Calculated properties

Crystal & Space group & System & Method & Remark & Result \\
\hline
NiZr$_{3}$Hf$_{3}$Sb$_{2}$ & P31m, no. 157 & neutral interstitial H, 27-atom cell, chemical potentials of the pure elements & DFT (PBEsol) & - & formation energy E$_{f}$ -0.68 eV \\
Al$_{2}$In$_{2}$S$_{3}$Se & - & 2D form & DFT-LDA & doubtful & electron affinity χ 4.29 eV \\
Ni$_{7}$PdPtFe$_{3}$ & Pmm2, no. 25 & neutral Pd-on-Fe antisite defect (next to 10 Ni and 2 Pt), 48-atom cell, chemical potentials of the pure elements & r2SCAN meta-GGA & - & formation energy E$_{f}$ 0.74 eV \\
Co$_{5}$FeMn$_{6}$(001) surface & Immm, no. 71 & slab thickness = 17.8 Å & r2SCAN meta-GGA & - & N(E) within ~0.2 eV of E$_{F}$ 0.774 states/eV per atom; degree of spin polarisation around E$_{F}$ 28.74 %; largest single-site spin moment (m$_{max}$) 3.736 μ_B \\
ordered In$_{0.5}$Ga$_{0.5}$S & Cm, no. 8 & 2D form, 3-layer & HSE06+D3 & doubtful & ionisation energy 5.83 eV \\
delafossite YCuO2 & R-3m & Li substituting for Cu, 1 in 13 & DFT (PBEsol) & - & energy of substitution -2.04 eV \\
Mo$_{5}$Ti$_{2}$(0001) surface & R$\bar{3}$m, no. 166 & slab thickness = 19.1 Å & HSE06 hybrid DFT & - & electron work function 3.97 eV \\
ScGeTe$_{3}$ & P2$_{1}$/m, no. 11 & - & rVV10 & - & E$_{form}$ -0.58 eV per atom \\